Computed values

CaZnIn in P-62m / r2SCAN meta-GGA / formation energy per atom -0.34 eV/atom